Calculated properties

When unstrained SiC (4H, P63mc) is measured, the electron mass is 0.4 m_e (per valley with 3 valleys, used for Richardson constant on (0001)). When 4H-SiC (space group P63mc) (+2% biaxial strain in the (11-20) plane, other dimensions held) is calculated with r2SCAN, the m$_e$* is 0.35 m0.

When Sr2ScNbO6 (space group I4/m) (-1.5% uniaxial strain along [100]) is calculated with WC (remark: doubtful: the result may have an error that comes from the set-up or the analysis), the m$_e$* is 0.79 m0.

We ran LDA on CdMg7S6Te2 (space group P3m1) and found that its m$_e$* is 0.24 m0.

We ran PBE on manganese niobium oxide (MnNbO$_4$) (space group Cmmm) (remark: not the ground state; doubtful: the gap is so narrow that the bands may be inverted) and found that its m$_e$* is 0.94 m0.

We ran PBEsol on ordered Ge$_{1.5}$Si$_{1.5}$N$_4$ (space group R3) (-3.6% uniaxial strain along [0001], other dimensions held) and found that its m$_e$* is 0.45 m0.

When ScAlO3 (space group Cm) (-0.8% uniaxial strain along [100]) is calculated with LAK (remark: doubtful), the m$_e$* is 1.67 m0.

We ran PBEsol on ordered In$_{1.5}$Al$_{0.5}$O$_3$ (space group R3) (+0.75% uniaxial strain along [1-100]) and found that its m$_e$* is 0.20 m0.

We ran GFN1-xTB (tight binding) on Ti$_3$GeO$_8$ (space group Cm) (+1.5% biaxial strain in the (100) plane) (remark: doubtful: it relaxed to a cell whose proportions differ from the given one's by over 8%) and found that its m$_e$* is 1.74 m0.

We ran r²SCAN+rVV10 on magnesium zinc oxide (MgZn$_5$O$_6$) (space group C222) (+3% uniaxial strain along [001], other dimensions held) and found that its m$_e$* is 0.21 m0.

We ran vdW-DF-C09 on orthorhombic TaMo2ReS8 (space group Pmm2) and found that its m$_e$* is 0.69 m0.

We ran SCAN on ordered Ba$_{0.5}$Sr$_{0.5}$HfO$_3$ (space group P4/mmm) (+3.6% shear strain between [110] and [001]) and found that its m$_e$* is 0.48 m0.

We ran PBEsol on magnesium cadmium zinc selenide (Mg$_3$Cd$_2$ZnSe$_6$) (space group P1) (P1 order with 60% unlike pairs) and found that its m$_e$* is 0.13 m0.

When PdPtS4O10 (space group P-1) is calculated with rVV10, the m$_e$* is 2.44 m0.

We ran PBE on NaAlSi2N4 (space group I-4) and found that its m$_e$* is 0.76 m0.

When Sb$_2$SSeI$_2$ (space group Pmn2$_1$) is calculated with PBE+D3(BJ), the m$_e$* is 0.33 m0.

When 2H-aluminum phosphide is calculated with TASK, the m$_e$* is 0.32 m0.